Simulation summary

Within ωB97X-D3(BJ), gaseous NCl2⁺ (singlet, cation of: nitrogen dichloride) is found to have a N-Cl distance (center to ligand) of 1.591 Å and a Cl-N-Cl angle of 117 degrees.